DFT results

Sc2AgAl2 (space group P4/mbm, tetragonal), Au atom occupying an Ag lattice site (Au_Ag), 1 of 6 replaced / HSEsol / near-Fermi-level density of states (DOS, window half-width ≈ 0.4 eV) 0.491 states/eV per atom
RhPd4 (space group C2/m, monoclinic) / r2SCAN+rVV10 (remark: doubtful: a missing or small moment may come from starting with too little spin, or none) / near-Fermi-level density of states (DOS, window half-width ≈ 0.4 eV) 1.625 states/eV per atom
Ti7Bi (space group I4/mmm, tetragonal), Mn atom occupying a Ti lattice site (Mn_Ti) (next to 4 Bi and 8 Ti), 1 of 28 replaced / HSE06 hybrid DFT / near-Fermi-level density of states (DOS, window half-width ≈ 0.4 eV) 0.608 states/eV per atom / spin polarisation of the electronic states near the Fermi level 16.25 % / total spin magnetic moment of the cell 4.518 μ_B / maximum atom-resolved spin moment 4.351 μ_B
hexagonal MoP, Ru atom occupying a Mo lattice site (Ru_Mo), 1 of 27 replaced / r2SCAN meta-GGA / near-Fermi-level density of states (DOS, window half-width ≈ 0.4 eV) 0.380 states/eV per atom